Calculated properties

PBE0 predicts that F on O's site in wurtzite BeO (P63mc) (remark: some electrons of F_O(-3) may be the host's own) has a metastable (-2/-3) charge transition level above the VBM of 8.79 eV.
r2SCAN+rVV10 predicts that the Ba$_3$P$_4$ (010) surface (Fdd2, no. 43) (BaP termination above BaP$_2$, from the bulk band edges) has an electron affinity (EA) of 2.41 eV.